First-principles data

When a neutral Ir antisite on the Mo site (site 2 of 3) in orthorhombic V₆Mo₅Ir (space group Immm, No. 71) (periodic cell with 24 atoms) is calculated with DFT-PBEsol, the density of states within about 0.4 eV of the Fermi energy is 0.601 states/eV per atom. We ran rev-vdW-DF2 on a neutral Sn-on-Mg antisite (14-fold site) in BaMg6Sn2 (space group P4/mmm) (36-atom cell) and found that its density of states within about 0.4 eV of the Fermi energy is 0.352 states/eV per atom. When a Mg atom occupying a Ti lattice site (13-fold site) in tetragonal Ti₃FeIr₂ (space group P4/mmm, No. 123) (x_Mg = 8.33%) is calculated with DFT-PBEsol, the density of states within about 0.4 eV of the Fermi energy is 0.730 states/eV per atom. When a Pb atom occupying a Pt lattice site in L11 PtCu (space group R3̄m, No. 166) (1/16 substitution) is calculated with DFT-HSE06, the density of states within about 0.4 eV of the Fermi energy is 0.348 states/eV per atom. When trigonal Sr₃Pt (space group P312, No. 149) is calculated with optB88-vdW, the density of states within about 0.4 eV of the Fermi energy is 0.469 states/eV per atom. When a Si atom occupying a Sn lattice site in hexagonal Ti₂Sn (space group P6₃/mmc, No. 194) (1/12 substitution) is calculated with DFT-PBEsol, the density of states within about 0.4 eV of the Fermi energy is 0.905 states/eV per atom. When a neutral Nb antisite on the Co site in tetragonal NbCoAl₅ (space group P4/mmm, No. 123) (periodic cell with 28 atoms) is calculated with DFT-HSE06, the density of states within about 0.4 eV of the Fermi energy is 0.387 states/eV per atom. When a Pt atom occupying a Pd lattice site (site 2 of 3) in tetragonal La₂Pd₄Al₃Si (space group P4̄m2, No. 115) (1/16 substitution) is calculated with DFT-r2SCAN, the density of states within about 0.4 eV of the Fermi energy is 0.591 states/eV per atom. When a neutral W antisite on the Nb site in rhombohedral Nb₃W₄ (space group R3, No. 146) (periodic cell with 35 atoms) is calculated with DFT-r2SCAN, the density of states within about 0.4 eV of the Fermi energy is 0.542 states/eV per atom. When Nb substituting for Ti (14-fold site) in Ti2Pt2Cu2InAl (space group P-4m2) (1 in 8) is calculated with r2SCAN+SOC, the density of states within about 0.4 eV of the Fermi energy is 0.356 states/eV per atom. We ran rev-vdW-DF2 on a neutral Ga-on-Hf antisite (14-fold site) in Hf6CuGa2 (space group P-62m) (27-atom cell) and found that its density of states within about 0.4 eV of the Fermi energy is 0.860 states/eV per atom. We ran TASK on a Sb atom occupying a Si lattice site (5-fold site) in monoclinic ZrNi₂Si₃ (space group C2/m, No. 12) (1/24 substitution) and found that its density of states within about 0.4 eV of the Fermi energy is 0.327 states/eV per atom. When tetragonal Ti₂MoN₃ (space group P4/mmm, No. 123) is calculated with DFT (LDA), the density of states within about 0.4 eV of the Fermi energy is 0.752 states/eV per atom. When a neutral Zr antisite on the Ti site in monoclinic ZrTiTe₄ (space group P2/m, No. 10) (periodic cell with 24 atoms) is calculated with TM, the density of states within about 0.4 eV of the Fermi energy is 0.407 states/eV per atom. When HfZrNb2Sn2 (space group Fmm2) is calculated with optPBE-vdW, the density of states within about 0.4 eV of the Fermi energy is 0.631 states/eV per atom. When a neutral Al-on-Cu antisite in ScCu2Al (space group Fm-3m) (32-atom cell) is calculated with WC, the density of states within about 0.4 eV of the Fermi energy is 0.327 states/eV per atom.